rev-vdW-DF2 run on SiH4 at Ni-terminated Ni2Si(100) (δ phase, b < a < c axis convention) precovered by 2.9 CH2CHCH2 per nm², slab area 1.05 × 10⁻¹⁴ cm² per cell (remark: the layer rearranges into a higher form than its reference, and a lower one may exist) finished: shortest Si–Ni bond length between adsorbate and surface = 2.27 Å, shortest H–Ni bond length between adsorbate and surface = 1.56 Å, length of the longest Si-H bond within the adsorbed species = 1.79 Å
rev-vdW-DF2 run on SiH4 adsorbed on Ni/Si-terminated NiSi(111) precovered with 1.7 CH2CHCH2 per nm², 1.16 nm² cell (remark: it may split as it lands) finished: shortest Si–Ni bond length between adsorbate and surface = 2.38 Å, shortest Si(adsorbate)–Si(surface) bond length = 2.87 Å, shortest H–Ni bond length between adsorbate and surface = 1.51 Å, length of the longest Si-H bond within the adsorbed species = 1.82 Å